Calculated properties

formula; symmetry; functional; result
CuMgP2O7; C2; r²SCAN+U; "mean Bader atomic volume of copper 10.1 Å^3; mean Bader atomic volume of magnesium 4.7 Å^3; mean Bader atomic volume of phosphorus 2.7 Å^3; mean Bader atomic volume of oxygen 13.9 Å^3"
Ti2V4Si3C3; C2/c; r2SCAN; "mean Bader atomic volume of titanium 8.9 Å^3; mean Bader atomic volume of vanadium 8.9 Å^3; mean Bader atomic volume of silicon 17.8 Å^3; mean Bader atomic volume of carbon 11.0 Å^3"
ordered In0.875Al0.125; Fm-3m; r2SCAN; "mean Bader atomic volume of indium 25.5 Å^3; mean Bader atomic volume of aluminum 22.4 Å^3"
Cs2Er2NpS6; C2/m; r²SCAN+rVV10; "mean Bader atomic volume of cesium 37.1 Å^3; mean Bader atomic volume of erbium 14.9 Å^3; mean Bader atomic volume of neptunium 19.0 Å^3; mean Bader atomic volume of sulfur 32.6 Å^3"